formula; symmetry; system; method; remark; result
Pd2Si; P-62m; -; PBEsol; not checked against measurements; "areal ballistic conductance for transport normal to the (0001) plane 0.480 ×10¹⁵ S/m²; areal ballistic conductance for transport normal to the (10-10) plane 0.349 ×10¹⁵ S/m²; areal ballistic conductance for transport normal to the (11-20) plane 0.358 ×10¹⁵ S/m²; areal ballistic conductance for transport normal to the (10-11) plane 0.442 ×10¹⁵ S/m²; mean ballistic G/A, averaged over all planes 0.396 ×10¹⁵ S/m²"
hexagonal LaMg2Cu9; P6_3/mmc; cell and coordinates from the r²SCAN meta-GGA; HSE06; -; "areal ballistic conductance for transport normal to the (0001) plane 0.409 ×10¹⁵ S/m²; areal ballistic conductance for transport normal to the (10-10) plane 0.351 ×10¹⁵ S/m²; areal ballistic conductance for transport normal to the (11-20) plane 0.357 ×10¹⁵ S/m²; areal ballistic conductance for transport normal to the (10-11) plane 0.364 ×10¹⁵ S/m²"
Zr2Au; I4/mmm; r2SCAN structure; r²SCAN; the lattice has imaginary phonons at 295 K in one or more functionals; "areal ballistic conductance for transport normal to the (001) plane 0.357 ×10¹⁵ S/m²; areal ballistic conductance for transport normal to the (100) plane 0.388 ×10¹⁵ S/m²; areal ballistic conductance for transport normal to the (110) plane 0.374 ×10¹⁵ S/m²; areal ballistic conductance for transport normal to the (101) plane 0.384 ×10¹⁵ S/m²; areal ballistic conductance for transport normal to the (111) plane 0.375 ×10¹⁵ S/m²"
orthorhombic copper(II) selenide (CuSe); Cmcm; r2SCAN-relaxed structure, a < b < c; r²SCAN; -; "areal ballistic conductance for transport normal to the (001) plane 0.129 ×10¹⁵ S/m²; areal ballistic conductance for transport normal to the (100) plane 0.398 ×10¹⁵ S/m²; areal ballistic conductance for transport normal to the (010) plane 0.368 ×10¹⁵ S/m²; areal ballistic conductance for transport normal to the (110) plane 0.383 ×10¹⁵ S/m²; areal ballistic conductance for transport normal to the (101) plane 0.390 ×10¹⁵ S/m²; areal ballistic conductance for transport normal to the (011) plane 0.343 ×10¹⁵ S/m²"
orthorhombic HfRuSi; Ima2; relaxed using the r2SCAN functional, c the shortest axis and b the longest; PBEsol; -; areal ballistic conductance for transport normal to the (111) plane 0.294 ×10¹⁵ S/m²
HfCu2P2; P-3m1; r2SCAN structure; HSE06; -; "areal ballistic conductance for transport normal to the (0001) plane 0.152 ×10¹⁵ S/m²; areal ballistic conductance for transport normal to the (10-10) plane 0.118 ×10¹⁵ S/m²; areal ballistic conductance for transport normal to the (11-20) plane 0.115 ×10¹⁵ S/m²; areal ballistic conductance for transport normal to the (10-11) plane 0.125 ×10¹⁵ S/m²"
delta-hafnium nitride; -; cell and coordinates from the r²SCAN meta-GGA; LAK; -; "areal ballistic conductance for transport normal to the (001) plane 1.06 ×10¹⁵ S/m²; areal ballistic conductance for transport normal to the (110) plane 1.15 ×10¹⁵ S/m²; areal ballistic conductance for transport normal to the (111) plane 1.18 ×10¹⁵ S/m²"
beta′-AgZn; Pm-3m; r2SCAN structure; HSE06; -; "areal ballistic conductance for transport normal to the (001) plane 0.913 ×10¹⁵ S/m²; areal ballistic conductance for transport normal to the (110) plane 0.895 ×10¹⁵ S/m²; areal ballistic conductance for transport normal to the (111) plane 0.950 ×10¹⁵ S/m²"
tetragonal Al4Ca; I4/mmm; cell and coordinates from the r²SCAN meta-GGA; r²SCAN; -; "areal ballistic conductance for transport normal to the (001) plane 0.257 ×10¹⁵ S/m²; areal ballistic conductance for transport normal to the (100) plane 0.446 ×10¹⁵ S/m²; areal ballistic conductance for transport normal to the (110) plane 0.449 ×10¹⁵ S/m²; areal ballistic conductance for transport normal to the (101) plane 0.425 ×10¹⁵ S/m²; areal ballistic conductance for transport normal to the (111) plane 0.438 ×10¹⁵ S/m²"
NaPt3B; P6/mmm; r2SCAN structure; LAK; -; "areal ballistic conductance for transport normal to the (0001) plane 0.533 ×10¹⁵ S/m²; areal ballistic conductance for transport normal to the (10-10) plane 0.509 ×10¹⁵ S/m²; areal ballistic conductance for transport normal to the (11-20) plane 0.532 ×10¹⁵ S/m²; areal ballistic conductance for transport normal to the (10-11) plane 0.580 ×10¹⁵ S/m²"
beta-WB; Cmcm; -; RPBE; not checked against measurements; "areal ballistic conductance for transport normal to the (111) plane 1.05 ×10¹⁵ S/m²; mean ballistic G/A, averaged over all planes 1.05 ×10¹⁵ S/m²"
θ-copper dialuminide; I4/mcm; cell and coordinates from the r²SCAN meta-GGA; r²SCAN; -; "areal ballistic conductance for transport normal to the (001) plane 1.10 ×10¹⁵ S/m²; areal ballistic conductance for transport normal to the (100) plane 0.931 ×10¹⁵ S/m²; areal ballistic conductance for transport normal to the (110) plane 0.894 ×10¹⁵ S/m²; areal ballistic conductance for transport normal to the (101) plane 0.976 ×10¹⁵ S/m²; areal ballistic conductance for transport normal to the (111) plane 0.969 ×10¹⁵ S/m²"
Ni3In2S2; R-3m; r2SCAN structure; r²SCAN; -; "areal ballistic conductance for transport normal to the (0001) plane 0.278 ×10¹⁵ S/m²; areal ballistic conductance for transport normal to the (10-10) plane 0.425 ×10¹⁵ S/m²; areal ballistic conductance for transport normal to the (11-20) plane 0.432 ×10¹⁵ S/m²; areal ballistic conductance for transport normal to the (10-11) plane 0.419 ×10¹⁵ S/m²"
CrB-type niobium monoboride; Cmcm; -; PBEsol; not checked against measurements; "areal ballistic conductance for transport normal to the (001) plane 0.588 ×10¹⁵ S/m²; areal ballistic conductance for transport normal to the (100) plane 0.463 ×10¹⁵ S/m²; areal ballistic conductance for transport normal to the (010) plane 0.575 ×10¹⁵ S/m²; areal ballistic conductance for transport normal to the (110) plane 0.478 ×10¹⁵ S/m²; areal ballistic conductance for transport normal to the (101) plane 0.514 ×10¹⁵ S/m²; areal ballistic conductance for transport normal to the (011) plane 0.587 ×10¹⁵ S/m²"
CaPd2P2; I4/mmm; -; RPBE; not checked against measurements; "areal ballistic conductance for transport normal to the (001) plane 0.657 ×10¹⁵ S/m²; areal ballistic conductance for transport normal to the (100) plane 0.474 ×10¹⁵ S/m²; areal ballistic conductance for transport normal to the (110) plane 0.486 ×10¹⁵ S/m²; areal ballistic conductance for transport normal to the (101) plane 0.521 ×10¹⁵ S/m²; areal ballistic conductance for transport normal to the (111) plane 0.501 ×10¹⁵ S/m²; mean ballistic G/A, averaged over all planes 0.554 ×10¹⁵ S/m²"
tetragonal Mg2Ir5BeB2; P4/mbm; cell and coordinates from the r²SCAN meta-GGA; PBEsol; -; "areal ballistic conductance for transport normal to the (001) plane 0.939 ×10¹⁵ S/m²; areal ballistic conductance for transport normal to the (100) plane 0.420 ×10¹⁵ S/m²; areal ballistic conductance for transport normal to the (110) plane 0.399 ×10¹⁵ S/m²; areal ballistic conductance for transport normal to the (101) plane 0.904 ×10¹⁵ S/m²; areal ballistic conductance for transport normal to the (111) plane 0.876 ×10¹⁵ S/m²"
ZrP; Fm-3m; -; PBEsol; not checked against measurements; "areal ballistic conductance for transport normal to the (001) plane 0.696 ×10¹⁵ S/m²; areal ballistic conductance for transport normal to the (110) plane 0.799 ×10¹⁵ S/m²; areal ballistic conductance for transport normal to the (111) plane 0.847 ×10¹⁵ S/m²; mean ballistic G/A, averaged over all planes 0.795 ×10¹⁵ S/m²"
C40 vanadium disilicide; -; -; r²SCAN; not checked against measurements; "areal ballistic conductance for transport normal to the (0001) plane 0.407 ×10¹⁵ S/m²; areal ballistic conductance for transport normal to the (10-10) plane 0.404 ×10¹⁵ S/m²; areal ballistic conductance for transport normal to the (11-20) plane 0.409 ×10¹⁵ S/m²; areal ballistic conductance for transport normal to the (10-11) plane 0.437 ×10¹⁵ S/m²; mean ballistic G/A, averaged over all planes 0.428 ×10¹⁵ S/m²"
tetragonal Nb5Pd4As4; I4/m; cell and coordinates from the r²SCAN meta-GGA; HSE06; -; "areal ballistic conductance for transport normal to the (001) plane 0.343 ×10¹⁵ S/m²; areal ballistic conductance for transport normal to the (100) plane 0.260 ×10¹⁵ S/m²; areal ballistic conductance for transport normal to the (110) plane 0.260 ×10¹⁵ S/m²; areal ballistic conductance for transport normal to the (101) plane 0.336 ×10¹⁵ S/m²; areal ballistic conductance for transport normal to the (111) plane 0.328 ×10¹⁵ S/m²"
orthorhombic potassium (K); Cmcm; r2SCAN-relaxed structure, a < b < c; PBEsol; in the main functional it relaxed into a higher symmetry; areal ballistic conductance for transport normal to the (111) plane 0.326 ×10¹⁵ S/m²
orthorhombic Lu3Ge4; Cmcm; r2SCAN-relaxed structure, a < b < c; HSE06; -; "areal ballistic conductance for transport normal to the (001) plane 0.291 ×10¹⁵ S/m²; areal ballistic conductance for transport normal to the (100) plane 0.317 ×10¹⁵ S/m²; areal ballistic conductance for transport normal to the (010) plane 0.246 ×10¹⁵ S/m²; areal ballistic conductance for transport normal to the (110) plane 0.310 ×10¹⁵ S/m²; areal ballistic conductance for transport normal to the (101) plane 0.315 ×10¹⁵ S/m²; areal ballistic conductance for transport normal to the (011) plane 0.249 ×10¹⁵ S/m²"
hexagonal Mg2Ga; P-62c; cell and coordinates from the r²SCAN meta-GGA; HSE06; -; "areal ballistic conductance for transport normal to the (0001) plane 0.402 ×10¹⁵ S/m²; areal ballistic conductance for transport normal to the (10-10) plane 0.279 ×10¹⁵ S/m²; areal ballistic conductance for transport normal to the (11-20) plane 0.279 ×10¹⁵ S/m²; areal ballistic conductance for transport normal to the (10-11) plane 0.366 ×10¹⁵ S/m²"
hexagonal LuPdIn; P-62m; cell and coordinates from the r²SCAN meta-GGA; r²SCAN; -; "areal ballistic conductance for transport normal to the (0001) plane 0.634 ×10¹⁵ S/m²; areal ballistic conductance for transport normal to the (10-10) plane 0.350 ×10¹⁵ S/m²; areal ballistic conductance for transport normal to the (11-20) plane 0.358 ×10¹⁵ S/m²; areal ballistic conductance for transport normal to the (10-11) plane 0.619 ×10¹⁵ S/m²"
orthorhombic NiBi3; Pnma; r2SCAN-relaxed structure, b < a < c; r2SCAN with spin–orbit coupling; without dispersion, so weakly bound layers or chains may lie too far apart; areal ballistic conductance for transport normal to the (111) plane 0.350 ×10¹⁵ S/m²